Ta4CoSi (space group No. 97), uniaxial strain ε = +1.6% along [110] by DFT-PBEsol => volume per atom 15.6 Å³/atom
PtPdSe4 (space group No. 12), +0.75% isotropic strain within the (100) plane by vdW-DF-cx => average DOS within approximately ±0.2 eV of the Fermi level 0.359 states/eV per atom
CuIr3 (space group No. 65), uniaxial strain ε = -1.2% along [100] by DFT-PBEsol => largest Cu–ligand distance in the first coordination shell 2.687 Å, mean transverse normal strain 0.381 %
ZnLaCoAl2 (space group P4/mmm) by SevenNet-l3i5 (machine-learned potential) => wavenumber of the lowest-lying optical phonon at the Brillouin zone centre (negative if imaginary) -92.66 cm^-1
TaNi2 (space group I4/mmm) by DFT-PBEsol => average DOS within approximately ±0.4 eV of the Fermi level 0.483 states/eV per atom, maximum phonon frequency at Γ (simulation cell) 256.9 cm^-1
V4InGaC2 (space group P-6m2) by DFT-PBEsol => heat of formation -0.51 eV atom⁻¹
Nb3WO8 (space group No. 221), uniaxial strain ε = +2.4% along [111] by DFT-r2SCAN => unit-cell parameter a 4.964 Å, ρ 8.025 g/cm³, mean nearest-neighbour distance 2.116 Å, shortest W–neighbor distance in the first coordination shell 2.099 Å, largest W–ligand distance in the first coordination shell 2.124 Å, mean transverse normal strain -0.956 %
Mn2AsPSe8 (space group No. 2) by r²SCAN+SOC (remark: doubtful: it includes the strain energy of another functional's geometry) => MnAsSe4–MnPSe4 mixing energy (C2/m endmembers as reference) 1.327 meV atom⁻¹
B2Al2PAs3 (space group Cm) by r²SCAN+D3(BJ) => heat of formation -0.17 eV atom⁻¹
LiFeO6Cl (space group No. 149) by DFT-PBEsol => net magnetization 0.22 μB per atom
NaKAuP (space group No. 40) by DFT-r2SCAN => volume per atom 25.1 Å³/atom
CaSnTe2 (space group No. 123) by DFT-r2SCAN => electron band mass 0.11 m_e
ordered Al0.25Ga0.75O (space group No. 5) by r²SCAN+D4 => wavenumber of the lowest-lying optical phonon at the Brillouin zone centre (negative if imaginary) 99.09 cm^-1, average high-frequency dielectric constant 4.255, n_avg (long-wavelength limit, mean over directions) 2.063
WRu3Al2 (space group P4/mmm) by DFT-PBEsol => average DOS within approximately ±0.4 eV of the Fermi level 0.535 states/eV per atom
α-CuInSe2, uniaxial strain ε = +0.8% along [110] by DFT-r2SCAN => mean transverse normal strain -0.256 %
SiCN2 (space group Pmn21), +3% biaxial strain in the (001) plane by DFT-PBEsol => wavenumber of the lowest-lying optical phonon at the Brillouin zone centre (negative if imaginary) 99.96 cm^-1, average high-frequency dielectric constant 5.717, n_avg (long-wavelength limit, mean over directions) 2.391